* Cu (copper) [No. 225], Mo-N pair (Mo on Cu's site and interstitial N), separated by 1.84 Å, 4 host atoms adjacent to both, 5 Cu around N, 108-site supercell: PBEsol on rescaled r2SCAN geometries (remark: not checked against measurements) binding energy (positive for attraction) 1.342 eV
* one Mo atom on free-standing monolayer 1H-MoS2 with Nb in place of one Mo: HSE06+rVV10 on r2SCAN+rVV10 geometries (remark: the same calculation in r2SCAN+rVV10 missed its lab check; a lower state that displaces an atom of the sheet isn't counted) binding strength at the deepest site, measured from the isolated atom (positive if bound) 3.07 eV, energy relative to an adatom on the pristine sheet at its deepest site -1.86 eV
* Al (aluminum) [No. 225], Ti-H pair (Ti on Al's site and interstitial H), separated by 3.42 Å, 2 host atoms adjacent to both, 4 Al around H, 108-site supercell: PBEsol on rescaled r2SCAN geometries (remark: not checked against measurements; takes r2SCAN's k-mesh correction, which is too large for this functional; may not be converged with the k-mesh) binding energy (positive for attraction) 0.023 eV
* one Ag atom on free-standing monolayer 1H-MoS2 with one Mo vacancy: HSE06+rVV10 on r2SCAN+rVV10 geometries (remark: the same calculation in r2SCAN+rVV10 missed its lab check) binding strength at the deepest site, measured from the isolated atom (positive if bound) 3.89 eV, energy at the top of the pass-through barrier, relative to the atom far from the sheet -3.87 eV, energy relative to an adatom on the pristine sheet at its deepest site -3.17 eV, transition-state energy for passing through the sheet, relative to an adatom on the pristine sheet -3.15 eV